Simulation summary

1. Ni4BiP3Te4 (space group P3m1): revTPSS (remark: doubtful: it includes the strain energy of another functional's geometry) energy of mixing from NiPTe and NiBiTe in the P3m1 structure 10.16 meV/atom